DFT results

We ran r2SCAN on the In-Sn compound In₂Sn₁₇ [C2] and found that its ΔH_f is 0.07 eV per atom.
When the Li-Cu-Zn-Ga compound Li₅Cu₅Zn₆Ga₄ [I-4] is calculated with r2SCAN, the crystal density is 6.44 g/cc, the energy relative to competing phases is 63 meV atom⁻¹, the crystal binding energy relative to isolated atoms is 2.55 eV per atom and the density of states at the Fermi level is 0.21 per eV per atom.
We ran r2SCAN+rVV10 on thortveitite-type manganese pyroarsenate and found that its crystal density is 4.50 g/cc, its energy relative to competing phases is 44 meV atom⁻¹ and its crystal binding energy relative to isolated atoms is 4.68 eV per atom.
When lithium ruthenium copper silicide (LiRuCuSi) [P4₂/mmc] is calculated with r2SCAN, the magnetization M is 0.00 μB per atom.
We ran r2SCAN on the Sc-Ni-Sn compound Sc₂Ni₂Sn [P4/mbm] and found that its ΔH_f is -0.59 eV per atom.
When SrIn [Pm-3m] is calculated with r2SCAN, the width of the spectral range with hyperbolic behavior is 0.00 eV, the metric chroma (C*) is 10, the color coordinate L* is 79, the CIE a* is 8, the b* is -6 and the lowest plasma energy E_p over electric-field directions is 5.68 eV.
We ran r2SCAN on Br₂CsGaSe [P-1] and found that its crystal density is 3.86 g/cc, its energy relative to competing phases is 6 meV atom⁻¹ and its crystal binding energy relative to isolated atoms is 3.08 eV per atom.
When KRbSe₂Te [Cmc2₁] is calculated with r2SCAN, the crystal density is 3.99 g/cc, the energy relative to competing phases is -14 meV atom⁻¹ and the crystal binding energy relative to isolated atoms is 2.77 eV per atom.
We ran HSE06 on Sr3AsN [Pm-3m] and found that its calculated E_gap is 1.22 eV.
We ran r2SCAN on platinum cadmium germanide (PtCdGe) [F-43m] and found that its ΔH_f is -0.24 eV per atom.
When calcium copper iodide (Ca₂Cu₂I) [P-6m2] is calculated with r2SCAN+rVV10, the width of the spectral range with hyperbolic behavior is 0.74 eV, the metric chroma (C*) is 21, the color coordinate L* is 71, the CIE a* is 11, the b* is 18 and the lowest plasma energy E_p over electric-field directions is 0.51 eV.
We ran PBEsol, Reuss's bound at 300 K on TbTl3 [Pm-3m] and found that its PBEsol Reuss bulk modulus K_R at 300 K is 53.2 GPa.